Pt3Cu (space group C2/m), neutral Pt vacancy (next to 12 Pt), 36-atom cell; r²SCAN+D3(BJ); density of states within about 0.4 eV of the Fermi level: 0.974 states/eV per atom
Zr2In9 (space group P-3m1), Nb dopant on a Zr site (NbZr), 1-in-6 replacement; DFT-PBEsol; density of states within about 0.4 eV of the Fermi level: 0.445 states/eV per atom